Compound & Symmetry & Case & Method & Remark & Result \\
\hline
TaHfTe4 & P-3m1, no. 164 & - & rev-vdW-DF2 & - & mean density of states in a window of roughly ±0.4 eV centred on E_F 0.438 states/eV per atom \\
NbWSSe3 & Pm & Cl substituting for Se (site 1 of 6), 8.33% Cl & PBE+D3(BJ) & doubtful & mean density of states in a window of roughly ±0.4 eV centred on E_F 0.382 states/eV per atom \\
Pt2SnSe6 & R-3, no. 148 & - & PBE+D3(BJ) & - & mean density of states in a window of roughly ±0.4 eV centred on E_F 0.176 states/eV per atom \\
crednerite (MnCuO2) & - & Mg dopant on a Mn site (Mg_Mn), 1 of 9 replaced & r2SCAN & not the ground state & mean density of states in a window of roughly ±0.4 eV centred on E_F 0.154 states/eV per atom; spin polarization ratio near the Fermi energy 99.08 %; net spin magnetization integrated over the cell 31 μB; highest spin magnetic moment among all atomic sites 3.322 μB \\
MoNbTaP3 & R3, no. 146 & S dopant on a P site (S_P), 1 of 12 replaced & PBEsol & - & mean density of states in a window of roughly ±0.4 eV centred on E_F 0.414 states/eV per atom \\
HgAg5 & P3m1, no. 156 & - & PBE & - & mean density of states in a window of roughly ±0.4 eV centred on E_F 0.272 states/eV per atom \\
PtVSi & F-43m, no. 216 & - & r2SCAN & - & mean density of states in a window of roughly ±0.4 eV centred on E_F 0.667 states/eV per atom; spin polarization ratio near the Fermi energy 99.17 %; highest spin magnetic moment among all atomic sites 1.118 μB \\
Ni5FeO6 & C2/m, no. 12 & Cu dopant on a Ni site (Cu_Ni) (site 1 of 3), 1 of 10 replaced & PBE & not the ground state; doubtful & mean density of states in a window of roughly ±0.4 eV centred on E_F 0.594 states/eV per atom; spin polarization ratio near the Fermi energy -33.45 %; net spin magnetization integrated over the cell 25.12 μB \\
LiCo2 & P63/mmc & - & PBEsol & - & mean density of states in a window of roughly ±0.4 eV centred on E_F 1.001 states/eV per atom; spin polarization ratio near the Fermi energy -54.89 %; highest spin magnetic moment among all atomic sites 1.633 μB \\
Mo6WC7 & P-6m2, no. 187 & vanadium dopant on a Mo site (site 1 of 3), x_V = 5.56% & r2SCAN & - & mean density of states in a window of roughly ±0.4 eV centred on E_F 0.230 states/eV per atom \\
AuLi3 & Fm-3m, no. 225 & neutral Au vacancy (V_Au), 32 atoms per supercell & PBEsol & - & mean density of states in a window of roughly ±0.4 eV centred on E_F 0.346 states/eV per atom \\
tetragonal CrB (110) & I41/amd, no. 141 & thickness t = 5.1 Å & r2SCAN & - & mean density of states in a window of roughly ±0.4 eV centred on E_F 0.674 states/eV per atom \\
TaN & P-6m2, no. 187 & with -2.4% equibiaxial strain applied parallel to (0001) & PBE+rVV10L & - & mean density of states in a window of roughly ±0.4 eV centred on E_F 0.047 states/eV per atom \\
Mn4NbTi & P63mc, no. 186 & - & PBEsol & - & mean density of states in a window of roughly ±0.4 eV centred on E_F 1.350 states/eV per atom \\
ThB6 & Pm-3m, no. 221 & Hf dopant on a Th site (Hf_Th), 1 of 4 replaced & LAK & - & mean density of states in a window of roughly ±0.4 eV centred on E_F 0.228 states/eV per atom \\
Co6WTa & P-6m2, no. 187 & Ni dopant on a Co site (Ni_Co) (site 2 of 2), 5.56% Ni doping, +0.75% biaxial strain in the (0001) plane & LDA & - & mean density of states in a window of roughly ±0.4 eV centred on E_F 0.893 states/eV per atom \\
SnGe & F-43m & As substituting for Ge, 25% As & revPBE & doubtful & mean density of states in a window of roughly ±0.4 eV centred on E_F 0.268 states/eV per atom \\
Si4Ge3C & P-42m, no. 111 & neutral Ge-on-Si antisite defect (Ge_Si), 32-atom supercell at -3% (001) epitaxial strain & GFN1-xTB (tight binding) & - & mean density of states in a window of roughly ±0.4 eV centred on E_F 0.243 states/eV per atom \\
Pb8PtPd & C222, no. 21 & - & LDA & - & mean density of states in a window of roughly ±0.4 eV centred on E_F 0.496 states/eV per atom \\
GeSi2C2Sn & Cm & neutral Ge vacancy, 36-atom cell & LAK & - & mean density of states in a window of roughly ±0.4 eV centred on E_F 0.087 states/eV per atom \\
MoSiC2 & P63mc, no. 186 & Sb dopant on a Si site (Sb_Si), 1 of 8 replaced & PBEsol & - & mean density of states in a window of roughly ±0.4 eV centred on E_F 0.473 states/eV per atom \\
MnP-type PdGe & Pnma & (010) surface, 7.2 Å film & PBE & - & mean density of states in a window of roughly ±0.4 eV centred on E_F 0.436 states/eV per atom \\
Pt3GeSi & Cmcm & - & r2SCAN & - & mean density of states in a window of roughly ±0.4 eV centred on E_F 0.306 states/eV per atom \\
MoN & P63/mmc, no. 194 & W dopant on a Mo site (W_Mo) (site 2 of 2), 1 of 16 replaced & PBE & - & mean density of states in a window of roughly ±0.4 eV centred on E_F 0.442 states/eV per atom \\
cubic ReO3 & Pm-3m, no. 221 & neutral Re vacancy (V_Re), 32 atoms per supercell & r2SCAN & doubtful & mean density of states in a window of roughly ±0.4 eV centred on E_F 0.268 states/eV per atom \\
Zr2HfN3 & I4/mmm, no. 139 & neutral H at an interstitial site (H_i), 30 atoms per supercell & PBEsol & - & mean density of states in a window of roughly ±0.4 eV centred on E_F 0.298 states/eV per atom \\
PdNiSi & P31m & Fe substituting for Ni, 1 in 9 & PBE & - & mean density of states in a window of roughly ±0.4 eV centred on E_F 0.359 states/eV per atom; spin polarization ratio near the Fermi energy -20.03 %; net spin magnetization integrated over the cell 1.701 μB; highest spin magnetic moment among all atomic sites 1.503 μB \\
In5NAs4 & Cm, no. 8 & neutral native In interstitial (In_i), 30 atoms per supercell & LDA & - & mean density of states in a window of roughly ±0.4 eV centred on E_F 0.121 states/eV per atom \\
CSi3 & R3m, no. 160 & - & GFN1-xTB (tight binding) & - & mean density of states in a window of roughly ±0.4 eV centred on E_F 0.117 states/eV per atom \\
GaCuBaP2 & I-4m2, no. 119 & neutral Cu vacancy (V_Cu), 25 atoms per supercell & PBE & doubtful & mean density of states in a window of roughly ±0.4 eV centred on E_F 0.215 states/eV per atom \\
RhRu5 & Pmm2, no. 25 & - & vdW-DF-cx & - & mean density of states in a window of roughly ±0.4 eV centred on E_F 0.918 states/eV per atom \\
WNbSe2Te2 & P3m1, no. 156 & - & LDA & - & mean density of states in a window of roughly ±0.4 eV centred on E_F 0.469 states/eV per atom \\